Simulation summary

C4H7I2NTe2 (Cc) (+3.6% uniaxial strain along [001], other dimensions held) was studied in HSE06 hybrid DFT, where its theoretical energy gap equals 2.78 eV.

Pt$_{3}$Ti (Pmmn) was studied in revTPSS, where its mean density of states in a window of roughly ±0.2 eV centred on E$_{F}$ equals 0.432 states/eV per atom.

AlRbAsH (P6$_{3}$mc) (in the unit cell of RbAlPH) was studied in DFT-LDA, where its m$_{h}$* (harmonic average over directions) equals 0.345 mₑ.

AlCuAgNi (Pmmm) ((001) plane strained biaxially by +3%, remaining dimensions unchanged) was studied in LAK, where its mean density of states in a window of roughly ±0.2 eV centred on E$_{F}$ equals 0.438 states/eV per atom and its Fermi velocity averaged over the Fermi surface equals 5.855 10⁵ m/s.

Within r2SCAN meta-GGA, V$_{2}$SnTe$_{4}$ (C2/m) is found to have a mean density of states in a window of roughly ±0.2 eV centred on E$_{F}$ of 0.479 states/eV per atom.

Within r2SCAN meta-GGA, MgCo2BiO6 (R3) (at 4 GPa) is found to have a unit-cell edge length a of 5.156 Å, a length of lattice vector c of 12.85 Å, a crystallographic density D$_{x}$ of 7.531 g cm⁻³, a mean nearest-neighbor separation of 1.939 Å, a d$_{min}$(Bi–first shell) of 2.188 Å and a largest Bi–ligand distance in the first coordination shell of 2.326 Å.

NiNb$_{2}$Sb (P2$_{1}$/m) (in the unit cell of Nb$_{2}$NiAs) was studied in HISS, where its theoretical energy gap equals 0.00 eV.

Measurements on GaSe (phase not stated) find a hole mass of 0.5 m_e (density-of-states, approximate value, p-type, Hall constant). Within rev-vdW-DF2, gamma-gallium selenide is found to have a m$_{h}$* (harmonic average over directions) of 0.188 mₑ.

silver tetracyanoborate (P-43m) (+1.6% axial strain in the [001] direction) was studied in HSE06 hybrid DFT, where its mean atomic volume equals 19.4 Å³/atom.

Within HISS, Sc$_{5}$P$_{4}$S (I4/mmm) (under 9 GPa) is found to have a mean density of states in a window of roughly ±0.2 eV centred on E$_{F}$ of 0.136 states/eV per atom.

Within r2SCAN+rVV10, Nb$_{3}$WS$_{7}$Te (Pm) (under 4.5 GPa) is found to have a mean density of states in a window of roughly ±0.4 eV centred on E$_{F}$ of 0.552 states/eV per atom.

BiBaCs (P4/nmm) (under 3 GPa) was studied in DFT-LDA, where its theoretical energy gap equals 0.67 eV.

Measurements on SrMoO3 (Pm-3m) find a formation enthalpy of -306 kcal/mol (298 K). Within r2SCAN meta-GGA, cubic strontium molybdate(IV) (Pm-3m) is found to have a formation enthalpy of -2.62 eV per atom.

Within DFT-LDA, CrNbHf$_{4}$N$_{6}$ (Amm2) (remark: doubtful: the run may have ended in a false, metastable or unconverged electronic or spin state) is found to have a mean density of states in a window of roughly ±0.4 eV centred on E$_{F}$ of 0.543 states/eV per atom and a largest local spin magnetic moment μ$_{spin}$ of 0.000 Bohr magnetons.

Zr$_{3}$Ba$_{4}$S$_{10}$ (I4/mmm) (+3% axial strain in the [110] direction) was studied in DFT (PBEsol), where its mean atomic volume equals 25.9 Å³/atom.

Ni$_{7}$Mn (Fm-3m) (under 8 GPa) was studied in DFT (PBEsol), where its mean atomic volume equals 10.3 Å³/atom.

Within HSE06 hybrid DFT, Ni2Cu3 (Immm) (-1% biaxial strain in the (100) plane) is found to have a mean density of states in a window of roughly ±0.2 eV centred on E$_{F}$ of 0.276 states/eV per atom and a largest local spin magnetic moment μ$_{spin}$ of 0.900 Bohr magnetons.

Within DFT (PBEsol), cadmium hafnate (R-3) is found to have a CBM effective mass of 0.40 mₑ.

Within evGW0@r2SCAN, LiC2S2 (C2/m) is found to have a theoretical smallest valence-to-conduction band gap at the same k-point of 2.804 eV.

AlRh$_{2}$W (P4/mmm) (-2% (100) biaxial strain) was studied in mTASK, where its mean density of states in a window of roughly ±0.2 eV centred on E$_{F}$ equals 0.242 states/eV per atom and its Fermi velocity averaged over the Fermi surface equals 7.455 10⁵ m/s.

Ge$_{2}$BiSc$_{3}$Te$_{8}$ (Pm) (+0.5% axial strain in the [010] direction) was studied in rev-vdW-DF2, where its mean atomic volume equals 30.1 Å³/atom.

Within r2SCAN meta-GGA, CuAu$_{2}$Y$_{3}$Mg$_{3}$ (P-62m) (+2.4% (11-20) biaxial strain) is found to have a strain component in the direction normal to (11-20) of -2.588 %.

Within DFT (PBEsol), ordered Cs$_{0.5}$K$_{0.5}$InF$_{3}$ (R3) ((10-10) plane strained biaxially by +2.4%, remaining dimensions unchanged) is found to have a theoretical energy gap of 3.06 eV.

C$_{2}$Cl$_{4}$N$_{3}$P (Cmcm) (+0.75% (010) biaxial strain) was studied in HSE06+D3, where its unit-cell edge length a equals 7.344 Å, its b equals 12.81 Å, its length of lattice vector c equals 8.832 Å, its crystallographic density D$_{x}$ equals 1.909 g cm⁻³, its mean nearest-neighbor separation equals 1.553 Å and its d$_{min}$(C–first shell) equals 1.306 Å.